DFT results

Task: estimate the B1WC result for InGaV2O8 in P2, monoclinic (remark: doubtful: it includes the strain energy of another functional's geometry).
Answer: ΔE_mix vs. P2/c InVO4 and P2/c GaVO4 14.96 meV atom⁻¹

Q: What does HSE06 give for In3GaV4O16 in C2?
A: The ΔE_mix vs. P2/c InVO4 and P2/c GaVO4 is 10.80 meV atom⁻¹.